HfSn3S4Se4 (space group P3m1, trigonal), neutral Hf_Sn center (site 1 of 3), 36-atom cell / HSE06+D3(BJ) / calculated largest eigenvalue gap in the neighborhood of the Fermi level: 1.169 eV / calculated energy of the lowest unoccupied state relative to the highest occupied state: 1.169 eV
ZrTeHI, Sb_Te center in a sheet, 1 in 9 / HSEsol / calculated largest eigenvalue gap in the neighborhood of the Fermi level: 1.319 eV / calculated energy of the lowest unoccupied state relative to the highest occupied state: 0.556 eV / total spin magnetic moment of the cell: 1 μB / largest atomic spin magnetic moment: 0.293 μB
ZrV2O7 (space group Pa-3), Pd substituting for Zr, 1 in 4 / r2SCAN+D3(BJ) / calculated largest eigenvalue gap in the neighborhood of the Fermi level: 1.693 eV / calculated energy of the lowest unoccupied state relative to the highest occupied state: 1.693 eV [experiment: undoped ZrV2O7 (Pa-3): optical gap 2.05 eV (ceramic, 298 K, UV-vis absorption)]
BeCd2SeTe2 (space group Imm2, orthorhombic), neutral Cd_Te center (next to 4 Cd), 30-atom cell / MN12-SX / calculated largest eigenvalue gap in the neighborhood of the Fermi level: 1.750 eV / calculated energy of the lowest unoccupied state relative to the highest occupied state: 1.750 eV